Simulation summary

When CO14 (R-3m) is calculated with r2SCAN+rVV10+SOC, the theoretical smallest direct gap is 4.674 eV.